First-principles data

According to DFT (LDA), Sc2Al [P63/mmc] has an electronic density of states near the Fermi level (within about 0.2 eV) of 1.266 states/eV per atom.
At the DFT-PBE level, As substituting for P in NbPO5 [P4/nmm] (1 in 4) (remark: doubtful: it includes the strain energy of another functional's geometry) shows a ΔE_sub of 4.02 eV.
At the revPBE level, spinel SiGe2N4 (remark: doubtful: it includes the strain energy of another functional's geometry) shows a formation energy from the elements of -0.02 eV per atom.
At the DFT-r2SCAN level, a (1 1 1) slab of AuCu3-type YIn3 [Pm-3m] (10.5 Å thick layer) shows a surface formation energy of 0.74 J m-2.
At the SevenNet-0 (machine-learned potential) level, P substituting for C (P_C) (site 8 of 8) in TiSiC2 [P3m1] (1 out of 24) shows a ΔE_sub of -0.87 eV.
According to PET-OMAD-S (machine-learned potential), P substituting for C (P_C) (site 1 of 5) in 15R-SiC [R3m] (1 out of 20) has a ΔE_sub of 1.60 eV.
At the DFT-PBE level, Ti substituting for Y (Ti_Y) (site 1 of 2) in ordered YIn0.5Ga0.5AlN3 [P1] (x_Ti = 25%) shows an a of 5.316 angstrom, a unit-cell parameter b of 5.950 angstrom, a unit cell dimension c of 5.965 angstrom, a mean dopant–neighbour distance over the 4 closest atoms of 1.959 angstrom and a per-atom volume change ΔV/V0 of -2.254 %.
At the DFT (LDA) level, a (11-20) slab of BaCa2Sb2 [P-3m1] (7.6 Å thick layer) shows an EA of 3.19 eV.
According to PET-OMat-S (machine-learned potential), a neutral vacancy on the Ti sublattice (V_Ti) in C54 TiSi2 (Ti-rich environment, 36 atoms per supercell) has a defect formation energy of 3.74 eV.
At the DFT-PBEsol level, a (11-20) slab of ordered Sc0.5In0.5N [R-3m] (8.1 Å thick layer) shows an EA of 3.96 eV.
At the MACE-MPA-0 (machine-learned potential) level, Eu3Zn6As4P2 [C2/m] shows a formation energy from the elements of -0.71 eV per atom.
At the DFT-r2SCAN level, a (1 0 0) slab of Co2HfSi2 [I4/mmm] (5.5 Å thick layer) shows a surface formation energy of 2.81 J m-2.